{"formula": "ScIn5N6", "sg": "Pmm2, #25", "xc": "MACE-MPA-0 (machine-learned potential)", "Hill-averaged shear modulus GH [GPa]": 44.60, "polycrystalline Young's modulus (Hill) [GPa]": 118.0, "ω_max(Γ) of the simulation cell [cm⁻¹]": 581.1, "Poisson's ratio (Voigt–Reuss–Hill average)": 0.323, "longitudinal wave speed cL in a polycrystal [km/s]": 5.292, "transverse acoustic velocity vT in polycrystalline form [km/s]": 2.704}
{"formula": "Al3Cu2IrY3", "sg": "P-62m, #189", "xc": "SevenNet-0 (machine-learned potential)", "Hill-averaged shear modulus GH [GPa]": 21.98, "polycrystalline Young's modulus (Hill) [GPa]": 60.88, "elastic modulus C11 [GPa]": 112.1, "elastic modulus C12 [GPa]": 66.42, "elastic modulus C13 [GPa]": 79.05, "elastic modulus C33 [GPa]": 127.5}
{"formula": "CaYPTe", "sg": "R3m", "xc": "MACE-MPA-0 (machine-learned potential)", "Hill-averaged shear modulus GH [GPa]": 36.51, "polycrystalline Young's modulus (Hill) [GPa]": 88.86, "elastic modulus C11 [GPa]": 104.6, "elastic modulus C12 [GPa]": 28.70, "elastic modulus C13 [GPa]": 30.42, "elastic modulus C33 [GPa]": 84.54}
{"formula": "CoRhMgSi", "sg": "F-43m, #216", "xc": "MACE-MPA-0 (machine-learned potential)", "Hill-averaged shear modulus GH [GPa]": 73.13, "polycrystalline Young's modulus (Hill) [GPa]": 192.7, "elastic modulus C11 [GPa]": 277.3, "elastic modulus C12 [GPa]": 125.5, "elastic modulus C44 [GPa]": 71.35, "Poisson's ratio (Voigt–Reuss–Hill average)": 0.318}
{"formula": "NiCuCa2Si4", "sg": "Imm2, #44", "xc": "PET-OMat-S (machine-learned potential)", "Hill-averaged shear modulus GH [GPa]": 37.39, "polycrystalline Young's modulus (Hill) [GPa]": 96.55, "ω_max(Γ) of the simulation cell [cm⁻¹]": 360.8, "mixing energy relative to CaNiSi2 and CaCuSi2 in the P63/mmc structure [meV per atom]": -9.973, "Poisson's ratio (Voigt–Reuss–Hill average)": 0.291, "longitudinal wave speed cL in a polycrystal [km/s]": 5.922}
{"formula": "Al7Cu4Co3", "sg": "P4/mmm, #123", "xc": "MACE-MPA-0 (machine-learned potential)", "Hill-averaged shear modulus GH [GPa]": 64.24, "polycrystalline Young's modulus (Hill) [GPa]": 168.8, "elastic modulus C11 [GPa]": 211.2, "elastic modulus C12 [GPa]": 123.7, "elastic modulus C13 [GPa]": 128.6, "elastic modulus C33 [GPa]": 180.8}
{"formula": "W2Nb4SiGe3", "sg": "Amm2, #38", "xc": "MACE-MPA-0 (machine-learned potential)", "Hill-averaged shear modulus GH [GPa]": 94.53, "polycrystalline Young's modulus (Hill) [GPa]": 245.9, "ω_max(Γ) of the simulation cell [cm⁻¹]": 378.2, "mixing energy relative to Nb2WSi2 and Nb2WGe2 in the P4/mbm structure [meV per atom]": 4.191, "Poisson's ratio (Voigt–Reuss–Hill average)": 0.300, "longitudinal wave speed cL in a polycrystal [km/s]": 5.653}
{"formula": "ZnAuAgPd2", "sg": "Cmcm, #63", "xc": "PET-OMAD-S (machine-learned potential)", "Hill-averaged shear modulus GH [GPa]": 48.94, "polycrystalline Young's modulus (Hill) [GPa]": 132.8, "ω_max(Γ) of the simulation cell [cm⁻¹]": 224.6, "mixing energy relative to Pd2Au2Zn and Pd2Ag2Zn in the I4/mmm structure [meV per atom]": -13.64, "Poisson's ratio (Voigt–Reuss–Hill average)": 0.356, "longitudinal wave speed cL in a polycrystal [km/s]": 4.131}